Computed values

DFT (LDA) run on w-AlN:Sc with Sc at 8.33% of cation sites, (0001) film, -3% biaxial strain, one Al₄₄Sc₄N₄₈ SQS, single-domain (remark: not checked against measurements) finished: effective piezoelectric coefficient d33,f of a clamped film along the film normal = 2.99 pm/V
ωB97M-V//ωB97X-D3(BJ) run on gaseous SnI, name: tin monoiodide (remark: not checked against measurements; probably a little low, as the bonds to iodine come out too short) finished: E(neutral) − E(anion) with both at the neutral equilibrium geometry = 1.29 eV, vertical electron detachment energy of the anion = 1.51 eV
r²SCAN+rVV10 on rescaled rev-vdW-DF2 geometries run on Si-terminated C54 TiSi₂(111) slab with B substituted at one Si site 0.6 Å below the surface, indices refer to a cell with a < b < c (remark: the same calculation in rev-vdW-DF2 missed its lab check on pure metals; the clean surface is partly reconstructed) finished: substitution energy E_sub with BH₃ gas minus 3/2 H₂ as the B reservoir and solid Si as the Si reservoir = -0.19 eV, seg. energy (ref. like site at depth 4.4 Å, negative favors this site) = -0.60 eV
DFT (r2SCAN) run on ε-NTa (P6̄2m), crystal structure from r2SCAN finished: ρλ along the a axis at constant λ = 34.7 ×10⁻¹⁶ Ω m², product of bulk resistivity and electron mean free path for current along c, with constant mean free path = 39.4 ×10⁻¹⁶ Ω m², ρ·λ (constant-MFP model, with ρ taken as 3/Tr σ) = 36.2 ×10⁻¹⁶ Ω m²
PBEsol (partly with r²SCAN force constants) + T-matrix run on MgO (Fm-3m), Cu on Mg's site, charge -1 (remark: not checked against measurements; the defect's scattering is probably a little low; a weak resonance can come from the cell's size) finished: phonon-scattering resonance frequency f_res = 2.8 THz
DFT (r2SCAN) run on F interstitial in amorphous Ga₂O₃, -1 charge state, F as fluoride coordinated to two Ga atoms at 2.03 and 2.08 Å (remark: a learned potential made the glass) finished: highest harmonic frequency from a partial Hessian of the defect atoms only = 351 cm-1, QTAIM charge of that F atom = -0.80 e
r²SCAN + SOC + Boltzmann transport with a constant mean free path run on LuSn₂Zn (P4/nmm), crystal structure from r2SCAN (remark: the same calculation in r2SCAN missed its lab check) finished: ordinary Hall effect (OHE) coefficient in a weak a-axis magnetic field at 295 K (negative for electrons) = 3.39 ×10⁻¹⁰ m³/C, low-field ordinary Hall coefficient RH at 295 K for B ∥ c = 1.88 ×10⁻¹⁰ m³/C, directional mean of the ordinary Hall coefficient for ωcτ ≪ 1 at 295 K (RH < 0 for electrons) = 2.89 ×10⁻¹⁰ m³/C
HSE06 ΔSCF on r²SCAN+rVV10 geometries run on bare Si(100), with buckled dimers (p(2×2)), O atom (in C6H15O3Si; bonded to C and Si, and to Si of the surface) of reacted Si(OEt)4 (split into C6H15O3Si (on Si) and C2H5O (on Si)), coverage 0.85 per nm² (remark: not checked against measurements; other products may be lower) finished: O 1s core-level shift (CLS) referenced to O bonded to C and Si in gas-phase tetraethoxysilane = 1.59 eV
RPBE//rev-vdW-DF2 run on reaction Me-amd* → CH3NC(CH3)NCH2* + H* on Al/Co-terminated CoAl(110), Me-amd: N,N'-dimethylacetamidinate (remark: the program warned about an electronic state) finished: barrier height from the adsorbed reactant to the transition state = 0.78 eV
r²SCAN+rVV10 run on Ir ad-cluster of 4 atoms on Ag(111), lowest-energy structure lying parallel to the surface finished: shortest Ir-Ir distance in the cluster = 2.37 angstrom, d_min to surface Ag = 2.70 angstrom, overall charge state of the cluster from Bader charge analysis = -0.51 e, ms of the cluster (Hirshfeld, net) = 4.0 Bohr magnetons, adhesion energy from a single-point free-cluster reference at the supported geometry (positive if bound) = 7.29 eV
r²SCAN+rVV10 run on (2×1) phase of H-covered Si(001), neutral Te atom on Si's site, lateral cell area of 2.36 nm² finished: mean bond distance from Te in the top atomic layer to neighbouring host atoms = 2.70 angstrom, mean Te–host bond length with Te one atomic layer below the topmost layer = 2.71 angstrom, mean length of the Te atom's bonds to the host (in the third atomic layer (between the dimer rows)) = 2.71 Å, mean length of the Te atom's bonds to the host (in the fourth atomic layer (between the dimer rows)) = 2.72 Å, mean length of the Te atom's bonds to the host (in the fourth atomic layer (under a dimer row)) = 2.65 Å, mean bond length ⟨d(Te–host)⟩ for Te at a site in the 6th atomic layer = 2.68 angstrom
RPBE on rescaled r²SCAN geometries run on RuAl (Pm-3m), O-O pair (interstitial O), CsCl type structure, 108-site supercell (remark: not checked against measurements; the interaction reaches far, so further shells and periodic images may matter) finished: maximum binding energy among the configurations examined (attraction positive) = -0.152 eV
PBE0-D3(BJ) run on gas-phase reaction SnMe3(NMe2) → SnHMe3 + MeN=CH2 (remark: not checked against measurements) finished: Δ‡H at 298 K (one step) = 245.6 kJ/mol, entropy of activation at 298 K and 1 bar (one step) = -7 J/(mol K)
PBE0-D3(BJ) run on gas-phase reaction GeCl3(NEtMe) → GeCl2(NEtMe) + Cl finished: bond strength as the dissociation enthalpy at T = 298 K = 359.3 kJ/mol, entropy of reaction at 298 K and 1 bar = 144 J/(mol K)
PBE0-D3(BJ)//ωB97X-D3(BJ) run on gaseous SnF2(NH2), name: amidodifluorotin (remark: not checked against measurements) finished: vertical ionization energy = 9.62 eV, E(neutral) − E(anion) with both at the neutral equilibrium geometry = 2.47 eV, electron affinity (adiabatic) = 3.08 eV, vertical electron detachment energy of the anion = 3.63 eV
optB88-vdW//rev-vdW-DF2 run on the reaction CH2OH* → HCHO* + H* on Ru(10-15) (remark: the same calculation in rev-vdW-DF2 missed its lab check) finished: barrier height from the adsorbed reactant to the transition state = 0.62 eV
r²SCAN+rVV10 run on clean germanium (001) surface with a 2×1 reconstruction, reaction 2 Sb (top layer) → Sb2(g) + a dimer vacancy (desorption of a group V dimer) at the two atoms of one dimer (bare Sb and bare Sb), lateral cell area of 2.56 nm² finished: ZPE correction to the reaction energy, with separated products as the final state = -0.08 eV
r²SCAN+rVV10 run on SrHfO₃ (perovskite), (111) film at 0% biaxial strain, space group Pnma, pseudocubic axes a ≤ b ≤ c (remark: this method missed its lab check; r2SCAN+rVV10 missed a lab check of how strain shifts anatase's soft mode) finished: soft-mode wavenumber along a = 131 cm-1, soft-mode wavenumber along b = 135 cm-1, soft-mode frequency (E ∥ c) = 135 cm-1, soft-mode share of the a-axis lattice permittivity = 0.24, fraction of the b-axis ionic permittivity due to the soft mode = 0.12, soft-mode fraction of the ionic dielectric tensor component ε_ion,cc = 0.12
HISS run on bixbyite In₂O₃, vacancy–hydrogen complex (V_O–Hᵢ), total magnetic moment 0 μB for q = +3 and 1 μB for q = +2 (remark: one charge is never the lowest (negative U); the pair isn't bound at some charges; such values missed their lab check) finished: vertical defect-to-conduction-band transition energy, initial charge +2 = 1.37 eV
a collision-limit estimate on ωB97M-V//PBE0-D3(BJ) run on gas-phase reaction TiCl(OMe)3 → Ti(OMe)3 + Cl (remark: not checked against measurements) finished: upper-limit estimate of log10(k∞ / s⁻¹) at T = 200 °C = -25.9, upper-limit estimate of log10(k∞ / s⁻¹) at T = 300 °C = -18.1, upper-limit estimate of log10(k∞ / s⁻¹) at T = 400 °C = -12.6
RPBE//rev-vdW-DF2 run on reaction Rh(Me-amd)* → Rh(CH3NC(CH3)NCH2)* + H* on Rh(111), Me-amd: N,N'-dimethylacetamidinate finished: barrier height from the adsorbed reactant to the transition state = 0.82 eV
r²SCAN+rVV10 on rescaled rev-vdW-DF2 geometries run on substitutional Ag at the Sc site 4.9 Å below the Al/Sc-terminated Al₃Sc(111) surface (remark: the same calculation in rev-vdW-DF2 missed its lab check on pure metals) finished: substitution energy E_sub (Ag on the Sc site, elemental solid reference states) = 2.97 eV
binary-encounter-Bethe (BEB) theory on Hartree-Fock orbitals with an ωB97M-V threshold run on gaseous MgCl(OH), name: chloro(hydroxo)magnesium (remark: not checked against measurements) finished: 100 eV total electron ionisation (EI) cross-section = 7.44 Å², 200 eV total electron ionisation (EI) cross-section = 5.81 Å², 500 eV total electron ionisation (EI) cross-section = 3.37 Å², 1000 eV total electron ionisation (EI) cross-section = 2.03 Å²
HSE06-D3(BJ)//r²SCAN+rVV10 run on amorphous Al2O3 with 7.2 OH per nm², reaction [C6H4N3]* + Mo(CO)6 → [C6H4N3]Mo(CO)5* + CO at a full inhibitor layer of benzotriazole (bound by benzotriazole + OH* → C6H4N3* + H2O; 3.6 per nm²), 1.11 nm² cell (remark: not checked against measurements; one patch of a glass that a learned potential made; the slab has a lower form) finished: ΔE‡ relative to the separated reactants = 1.19 eV, energy barrier with respect to the adsorbed state = 1.83 eV, energy change of reaction from isolated reactants to adsorbed products = 0.31 eV, overall reaction energy, separated reactants to separated products = 0.51 eV
r²SCAN ΔSCF on r²SCAN+rVV10 geometries run on hydroxylated wurtzite ZnO(0001) (5.6 bridging OH/nm²), surface O atom (bonded to H and 2 Zn; accepting an H bond from O; 0.3 Å above the adsorbate-free surface's top heavy atom) beside reacted acetylacetone (enol) (split into C5H7O2 (on Zn) and H (on O)), surface coverage 0.92 nm⁻² (remark: the slab has an unscreened polarization field; other products may be lower) finished: core-hole screening contribution to the O 1s BE shift relative to the substrate signal = 1.10 eV
optB86b-vdW on r²SCAN geometries run on Ta2N (P-31m), interstitial Ag (remark: not checked against measurements) finished: heat of solution of Ag from bulk silver = 7.51 eV
r²SCAN+rVV10 with HSE06 band edges run on 2H-WSe2 (P63/mmc), Sn on Se's site, with the pure elements as reservoirs (remark: not checked against measurements) finished: energy of defect formation with the Fermi level at the gap centre = 3.21 eV, most stable charge state with the Fermi level at midgap = -1 e
r²SCAN-D4//ωB97X-D3(BJ) run on process VO₂(g) + e⁻ → VO(g) + O⁺(g) + 2e⁻ (remark: not checked against measurements) finished: 0 K thermochemical threshold energy = 19.49 eV
ωB97M-V/C-PCM//B3LYP-D4 with no outer waters and a literature proton hydration energy run on the aqueous equilibrium [MoO2(H2O)4]²⁺ ⇌ [MoO2(OH)(H2O)3]⁺ + H⁺ (remark: the same calculation in ωB97M-V/SMD missed its lab check) finished: dissociation constant (pKa, 25 °C) = -20.3
CCSD(T)//PBE0-D3(BJ) run on gas-phase reaction MoCl5(OtBu) → MoCl5 + OtBu (remark: not checked against measurements) finished: bond strength as the dissociation enthalpy at T = 298 K = 213.2 kJ/mol
optB88-vdW//r²SCAN+rVV10 run on clean Cu(111) surface, reaction HfCp(NMe2)3 → Hf(C5H5)(NMe2)2* + NMe2* (HfCp(NMe2)3 = (cyclopentadienyl)tris(dimethylamido)hafnium) at a full inhibitor layer of benzenethiol (bound by PhSH → C6H5S* + ½ H2; 5.4 per nm²), less one molecule per cell,, slab cell with a surface area of 1.48 nm² (remark: not checked against measurements; a surface atom is drawn up, over an unknown barrier; from a constrained structure, not a true saddle; the inhibitors move aside, over an unknown barrier) finished: ΔE‡ relative to the separated reactants = 2.63 eV, energy barrier with respect to the adsorbed state = 3.50 eV, transition-state destabilization by the inhibitor (positive if raised), inhibited minus uninhibited surface at their respective best sites = 3.03 eV
CCSD(T)//ωB97X-D3(BJ) run on gaseous Zn(OtBu), name: (tert-butoxo)zinc (remark: not checked against measurements; the ion is at best metastable) finished: IP_ad = 7.95 eV